According to scalar-relativistic r2SCAN, a free pair of neutral rhenium and osmium atoms (lowest state found, referenced to the free atoms) (remark: not checked against measurements; lacks spin-orbit coupling, which matters here) has a potential energy of interaction with the atoms 1.1 Å apart of 169.9 eV, a potential energy of interaction with the atoms 1.2 Å apart of 101.3 eV, a potential energy of interaction with the atoms 1.3 Å apart of 58.82 eV, a potential energy of interaction with the atoms 1.4 Å apart of 32.73 eV, a potential energy of interaction with the atoms 1.5 Å apart of 16.80 eV and a potential energy of interaction with the atoms 1.6 Å apart of 7.211 eV.
At the scalar-relativistic CCSD(T) level, a free pair of neutral lutetium and lead atoms (lowest state found, referenced to the free atoms) (remark: not checked against measurements; lacks spin-orbit coupling, which matters here) shows a potential energy of interaction with the atoms 1.2 Å apart of 139.9 eV, a potential energy of interaction with the atoms 1.3 Å apart of 93.31 eV, a potential energy of interaction with the atoms 1.4 Å apart of 62.63 eV, a potential energy of interaction with the atoms 1.5 Å apart of 42.09 eV, a potential energy of interaction with the atoms 1.6 Å apart of 28.23 eV and a potential energy of interaction with the atoms 1.8 Å apart of 12.37 eV.